Computed values

1. clean Mo(110), reaction [C2H5O]* + Mo(cht)(CO)3 → [C2H5O]Mo(cht)(CO)2* + CO (Mo(cht)(CO)3 = tricarbonyl(cycloheptatriene)molybdenum) at a full inhibitor layer of ethanol (bound by EtOH → C2H5O* + ½ H2; 5.9 per nm²), less one molecule per cell,, 1.54 nm² supercell, gas pressure 10 Pa: transition-state theory on optB88-vdW//r2SCAN+rVV10 (remark: not checked against measurements; from a constrained structure, not a true saddle; the reference layer relaxed to a lower form; the separated products may be too high; the top may be a constrained point on the way into the layer; with estimated vibrations) log10(net TOF / s⁻¹) at 150 °C, without competing reactions -12.7, log10(net TOF / s⁻¹) at 250 °C, without competing reactions -10.9, log10(net TOF / s⁻¹) at 350 °C, without competing reactions -9.8
2. amorphous InGaZnO4 with 6.9 OH/nm², reaction O-[C3H9Si]* + MoO2Cl2 → O-MoO2Cl* + [C3H9Si]Cl at a full inhibitor layer of (dimethylamino)trimethylsilane (bound by SiMe3(NMe2) + H* → SiC3H9* + C2H7N; 3.4 per nm²), less one molecule per cell,, 1.16 nm² supercell, gas pressure 10 Pa: transition-state theory on HSE06-D3(BJ)//r2SCAN+rVV10 (remark: not checked against measurements; an unconfirmed saddle; one patch of a glass that a learned potential made; other bonds change too; the slab has a lower form; with estimated vibrations) log10(net TOF / s⁻¹) at 250 °C, without competing reactions -7.3, log10(net TOF / s⁻¹) at 400 °C, without competing reactions -4.9, log10(net TOF / s⁻¹) at 550 °C, without competing reactions -3.9
3. gas-phase reaction Zn(C2H5)Cl → Zn(C2H5) + Cl: a collision-limit estimate on ωB97M(2)//PBE0-D3(BJ) with Lindemann falloff (remark: not checked against measurements) log₁₀ kub (s⁻¹), upper bound at T = 300 °C and p(N2) = 100 Pa -24.4
4. CHCHCHCHC(C)O* + O* → CCHCHCHC(C)O* + OH* on Ir(211): rev-vdW-DF2 (remark: a much lower path may exist) transition-state C–H bond length for the bond being broken 1.43 Å, length of the forming H-O bond in the transition state 1.19 Å, absolute value of the transition-state imaginary frequency, frozen slab 1348 1/cm, total net Bader charge of the adsorbed species in the TS geometry -1.31 e, ΔE_ZPE‡ for the forward reaction -0.14 eV
5. BPSG with an atomic ratio B:P:Si = 3:2:14 (modeled as Si28B6P4O75), reaction Si-O + HF → Si-F + H-O of one molecule with one Si-O bond, min. found across such bonds: rev-vdW-DF2 on r2SCAN+rVV10 geometries (remark: the same calculation in r2SCAN+rVV10 missed its lab check on reaction energies; the glass is a bond-switching model) ΔE_rxn (vs. free molecule + empty glass, negative = favourable) -0.63 eV
6. (110)-oriented rock-salt MgO/BeO superlattice, 3 and 1 cation planes in turn, stress-free, space group Pm, pseudocubic axes a ≤ b: LDA (remark: the same calculation in r2SCAN+rVV10 missed its lab check) frequency of the soft mode polarized along a 400 1/cm, frequency of the soft mode polarized along b 400 1/cm, soft-mode frequency along the c axis 302 1/cm, relative weight of the soft mode in the phonon part of the permittivity (E ∥ a) 0.16, fraction of the b-axis ionic permittivity due to the soft mode 0.16, relative contribution of the soft mode to the lattice dielectric constant along c 0.15
7. α-alumina (space group R-3c, #167), substitutional Se on the O site, total magnetic moment 0 μB for q = +4 and 1 μB for q = +3: HSE (remark: it has rearranged away from the named sites; one charge is never the lowest (negative U); an unsure charge correction; such values missed their lab check) 0 K emission peak width (FWHM) for capture of a CBM electron by the +4 charge state 0.68 eV, emission bandwidth at 0 K for hole capture by a center of charge +3 0.74 eV
8. Ti substituting for Si at the asymmetric 82° grain boundary (-1 3 -2)/(-1 0 1) in C54 TiSi2, lowest arrangement found, 9.93 antisite atoms per nm², with a the shortest axis and c the longest: LAK + Landauer transport (remark: the same calculation in r2SCAN missed its lab check on pure metals' clean boundaries; a lower structure may exist; may depend on the cell's size) area-specific resistance 3.33 fΩ m², mean electron reflectivity seen from the (-1 3 -2) grain 67.7 %, mean electron reflectivity seen from the (-1 0 1) grain 68.5 %, Landauer conductance divided by cross-sectional area 0.2045 ×10¹⁵ S/m²
9. aqueous cleavage of the Si-O bond of Si(OSiH3)(OH)2-OSiH3 (a cluster model of SiO2) by water (helped by NH4⁺), 1 M etchant, 3 more waters treated explicitly, associative channel, distinct from the lowest-lying path found: PBE0-D3(BJ)/SMD//B3LYP-D4 (remark: this method missed its lab check) activation free energy at 25 °C (largest rise from the reactants or any earlier minimum) 87.6 kJ mol⁻¹
10. SiMe3F adsorbed on Si(100)-(2×1), with one Cl on each dimer atom, coverage 0.85 per nm², intact: r2SCAN+rVV10 smallest interatomic distance between non-bonded adsorbate F and surface Cl atoms 3.20 Å
11. gas-phase reaction e + SiClBrI → SiClBr + I⁺ + 2e: r2SCAN-D4//ωB97X-D3(BJ) (remark: not checked against measurements) 0 K thermochemical threshold energy 12.10 eV
12. surface decomposition of CH2C(CH)O* to CH2CCH* + O* on the Si termination of NiSi2(111): RPBE//rev-vdW-DF2 (remark: not checked against measurements) reaction energy with each species adsorbed separately 0.32 eV
13. SiCl3I/MoSi2(10-11) (hexagonal phase, Si termination): r2SCAN+rVV10//rev-vdW-DF2 (remark: the same calculation in rev-vdW-DF2 missed its lab check) adsorption energy (negative values indicate binding) -0.55 eV, formation energy w.r.t. HCl(g) + SiH4(g) + HI(g) + H2(g) -3.69 eV
14. α-cristobalite SiO2(101) with 4.9 single silanols per nm², reaction O-SiMe3* + SiH2Cl2 → O-SiH2Cl* + SiMe3Cl (inhibitor's displacement; following O-H* + SiMe3(NMe2) → O-SiMe3* + HNMe2; the grafted Si is bonded to one O of the surface), 1.63 nm² cell: ωB97M-V//r2SCAN+rVV10 (remark: not checked against measurements) ΔE_ads before reaction (negative if bound) -0.47 eV, best-site reaction energy including product desorption, from separated reactants to separated products (best of the sites found) 0.00 eV
15. monoclinic (P21/c) HfO2 with Sn on 6.25% of the cation sites, clamped to the polar phase's (001) plane at -2% biaxial strain, in its own lowest orientation, one quasi-random Hf30Sn2O64 cell: r2SCAN+rVV10 Q_Bader(Sn), mean 2.62 e, Q_Bader(Hf), mean 2.72 e, Q_Bader(O), mean -1.35 e
16. tin monophosphide (SnP) (space group I4mm, #107): r2SCAN + SOC (remark: not checked against measurements) spin-summed Fermi surface area 24.2 Å⁻², mean Fermi velocity vF 14.1 ×10⁵ m/s, DOS at EF 0.245 states/(eV atom)